Simulation summary

At the r²SCAN level, tetragonal (P42/nmc) ZrO2 with Sc on 12.5% of the cation sites and Mo on 6.25% of the cation sites (stress-free, one quasi-random Zr26Sc4Mo2O64 cell) (remark: the same calculation in r2SCAN+rVV10 missed its lab check) shows a relative energy (polar Pca2_1 phase = 0) of -3.5 meV per formula unit.
At the ωB97X-D3(BJ) level, the transition state of the gas-phase ligand exchange Sn(CH3)4 + Zn(C2H5)2 → Sn(C2H5)(CH3)3 + Zn(C2H5)(CH3) (singlet path) shows a Zn-C distance (forming bond) of 2.10 Å and a Mayer bond order of the incipient Zn···C bond of 0.70.
According to r²SCAN, an O atom (bonded to 3 In and 1 Zn; 3.71 Å from the defect) at an O vacancy holding two H (charge 0; as two H on metals; the missing O was bonded to 3 In and 1 Zn; nearest metals In at 2.0 Å, Zn at 2.1 Å, In at 2.2 Å, In at 2.3 Å and Zn at 3.6 Å) in amorphous In-Ga-Zn-O (In:Ga:Zn = 2:1:2) (remark: such values missed their lab check; a learned potential made the glass) has a ¹⁷O C_Q of 2.15 MHz and an EFG asymmetry parameter η of 0.23.
According to RPBE on rescaled r2SCAN geometries, He trapped at a vacancy of Al in IrAl [Pm-3m] (He next to 8 Ir and 6 Al, including the vacancy's formation, He taken from He gas, removed Al referred to the pure element) (remark: not checked against measurements; the real crystal is probably full of vacancies, unlike this ideal one) has an energy of solution ΔE_sol (ZPE not included) of 3.01 eV and a ZPE-corrected solution energy (ZPE from r2SCAN) of 3.11 eV.